Calculated properties

reduced-density amorphous InGaZnO₄ (ρ = 5.53 g cm⁻³), O atom (bonded to 2 Ga and 1 Zn; 3.73 Å from the defect) at interstitial H (charge -1; as a hydroxyl; nearest metals Ga at 2.2 Å, Zn at 2.4 Å, In at 2.7 Å, Ga at 2.8 Å and Zn at 2.9 Å) by HSE06 on r2SCAN geometries (remark: such values missed their lab check; a learned potential made the glass; metals trap two of the electrons, and in HSE06 such forms are almost never as stable as charge +1; includes a lasting rearrangement of the glass) → nuclear quadrupole coupling constant C_Q of ¹⁷O 5.15 MHz
amorphous mixed oxide of indium, gallium and zinc in the atomic proportions 1:3:2, O atom (bonded to 3 In and 1 Zn; 3.13 Å from the defect) at an O vacancy holding one H (charge -1; as H on metal; the missing O was bonded to 1 In and 2 Ga; nearest metals Ga at 1.5 Å, Ga at 1.7 Å, In at 2.7 Å, Zn at 3.1 Å and In at 3.5 Å) by r2SCAN meta-GGA (remark: such values missed their lab check; a learned potential made the glass; metals trap two of the electrons, and in HSE06 such forms are almost never as stable as charge +1) → nuclear quadrupole coupling constant C_Q of ¹⁷O -1.90 MHz, EFG asymmetry parameter η 0.48
amorphous mixed oxide of indium, gallium and zinc in the atomic proportions 3:1:1, O atom (bonded to 4 In; 3.55 Å from the defect) at interstitial H (charge +1; as a hydroxyl; nearest metals In at 2.6 Å, In at 2.6 Å, In at 2.8 Å, In at 2.9 Å and In at 3.1 Å) by HSE06 on r2SCAN geometries (remark: such values missed their lab check; a learned potential made the glass) → nuclear quadrupole coupling constant C_Q of ¹⁷O -3.16 MHz
amorphous mixed oxide of indium, gallium and zinc in the atomic proportions 4:1:1, O atom (bonded to 2 In and 2 Zn; 2.77 Å from the defect) at interstitial H (charge -1; as H on metal; nearest metals In at 1.9 Å, In at 2.2 Å, In at 2.5 Å, In at 2.6 Å and Zn at 3.2 Å) by HSE06 on r2SCAN geometries (remark: such values missed their lab check; a learned potential made the glass; usually not the lowest form at this charge; includes a lasting rearrangement of the glass; the sign means little, as η is near 1) → nuclear quadrupole coupling constant C_Q of ¹⁷O 2.45 MHz
amorphous In-Zn oxide (In:Zn = 1:1), O atom (bonded to 2 In and 2 Zn; 3.89 Å from the defect) at interstitial H (charge +1; as a hydroxyl; nearest metals In at 2.5 Å, In at 2.7 Å, In at 2.7 Å, Zn at 2.8 Å and Zn at 2.9 Å) by HSE06 on r2SCAN geometries (remark: such values missed their lab check; a learned potential made the glass; includes a lasting rearrangement of the glass) → nuclear quadrupole coupling constant C_Q of ¹⁷O 0.91 MHz
amorphous mixed oxide of indium, gallium and zinc in the atomic proportions 1:1:2, O atom (bonded to 1 In, 1 Ga and 1 Zn; 1.75 Å from the defect) at interstitial H (charge +1; as a hydroxyl; nearest metals Zn at 2.6 Å, In at 2.6 Å, In at 2.8 Å, Zn at 2.8 Å and Ga at 3.0 Å) by HSE06 on r2SCAN geometries (remark: such values missed their lab check; a learned potential made the glass) → nuclear quadrupole coupling constant C_Q of ¹⁷O 3.42 MHz
amorphous In-Ga-Zn oxide (In:Ga:Zn = 3:1:2), O atom (neighbours In at 2.05 Å (which has 5 O), In at 2.08 Å (5 O), In at 2.20 Å (6 O); 2.98 Å from the defect) at an O vacancy (charge +2; the missing O was bonded to 1 In, 1 Ga and 2 Zn; nearest metals Zn at 2.0 Å, Zn at 2.3 Å, In at 2.6 Å, Ga at 2.6 Å and In at 3.3 Å) by r2SCAN meta-GGA (remark: such values missed their lab check; a learned potential made the glass) → nuclear quadrupole coupling constant C_Q of ¹⁷O -4.39 MHz, EFG asymmetry parameter η 0.81
amorphous mixed oxide of indium, gallium and zinc in the atomic proportions 1:1:4, O atom (bonded to 1 Ga and 3 Zn; 3.59 Å from the defect) at interstitial H (charge -1; as H on metal; nearest metals Ga at 1.6 Å, In at 2.2 Å, Zn at 2.5 Å, In at 3.4 Å and Ga at 3.5 Å) by LAK on r2SCAN geometries (remark: such values missed their lab check; a learned potential made the glass; usually not the lowest form at this charge; includes a lasting rearrangement of the glass; the sign means little, as η is near 1) → nuclear quadrupole coupling constant C_Q of ¹⁷O 1.42 MHz
amorphous In-Zn-O with In:Zn = 1:3, O atom (bonded to 2 In and 1 Zn; to 2 In and 2 Zn without the defect; 1.67 Å from the defect) at interstitial H (charge +1; as a hydroxyl; nearest metals Zn at 2.4 Å, Zn at 2.5 Å, Zn at 2.6 Å, In at 2.7 Å and Zn at 2.8 Å) by r2SCAN meta-GGA (remark: such values missed their lab check; a learned potential made the glass; includes a lasting rearrangement of the glass) → nuclear quadrupole coupling constant C_Q of ¹⁷O -3.20 MHz, EFG asymmetry parameter η 0.57
amorphous In-Ga-Zn oxide (In:Ga:Zn = 4:2:3), O atom (bonded to 2 In and 2 Ga at 1.94 to 2.22 Å), defect-free, quenched sample 1 by r2SCAN meta-GGA (remark: such values missed their lab check; a learned potential made the glass) → nuclear quadrupole coupling constant C_Q of ¹⁷O 2.88 MHz, EFG asymmetry parameter η 0.42
amorphous In-Ga-Zn oxide (In:Ga:Zn = 10:1:1), O atom (bonded to 3 In; 2.68 Å from the defect) at an O vacancy holding two H (charge +2; as one H on metal and a hydroxyl; the missing O was bonded to 3 In and 1 Zn; nearest metals In at 1.9 Å, In at 2.3 Å, Zn at 2.6 Å, In at 2.8 Å and In at 3.4 Å) by LAK on r2SCAN geometries (remark: such values missed their lab check; a learned potential made the glass) → nuclear quadrupole coupling constant C_Q of ¹⁷O 0.67 MHz
amorphous mixed oxide of indium, gallium and zinc in the atomic proportions 1:3:6, O atom (bonded to 1 In, 1 Ga and 2 Zn; to 1 In, 1 Ga and 1 Zn without the defect; 2.59 Å from the defect) at an O vacancy holding one H (charge -1; as H on metal; the missing O was bonded to 2 Ga and 2 Zn; nearest metals Ga at 1.3 Å, Zn at 1.8 Å, Zn at 2.0 Å, Zn at 3.1 Å and Ga at 3.6 Å) by LAK on r2SCAN geometries (remark: such values missed their lab check; a learned potential made the glass; metals trap two of the electrons, and in HSE06 such forms are almost never as stable as charge +1; includes a lasting rearrangement of the glass) → nuclear quadrupole coupling constant C_Q of ¹⁷O -2.45 MHz